Hf-Al compound Hf5Al11 (space group P4mm, No. 99) by r2SCAN => total DOS at the Fermi energy calculated with SOC 0.32 per eV per atom, SOC-corrected cohesive energy 4.77 eV per atom